Calculated properties

Q: What does MACE-MPA-0 (machine-learned potential) give for a neutral Ni vacancy in InNi$_2$La$_2$ (space group P4/mbm) (30-atom cell, from the pure elements)?
A: The formation energy is 0.49 eV.

Task: estimate the DFT-PBEsol result for GaInN$_2$(010) (space group R$\bar{3}$m) (9.5 Å film).
Answer: work function φ 4.65 eV

Task: estimate the DFT-PBE result for FeB-type titanium monosilicide (space group Pnma).
Answer: electronic density of states near the Fermi level (within about 0.2 eV) 0.288 states/eV per atom

Task: estimate the PBE+D3(BJ) result for Zn$_2$MgO$_3$(11$\bar{2}$0) (space group P3m1) (9.8 Å film).
Answer: conduction band minimum below the vacuum level 4.05 eV